Computed values

Formula, Symmetry, Functional, Theoretical band gap [eV]
Ag2Ga2TeS3, C2, HSE06, 1.9